Computed values

crystal, symmetry, case, theory, volume [Å^3/atom]
Ga2AlSb3, P3m1, -0.8% biaxial strain in the (0001) plane, DFT-PBE, 29.7
C1 Mg1 Se1 Zr1, "P3m1, trigonal", -, vdW-DF, 23.4